{"formula": "gaseous InH3(OH2)", "case": "name: aquatrihydridoindium", "xc": "ωB97X-D3(BJ)", "largest H-In-O angle [degrees]": 100}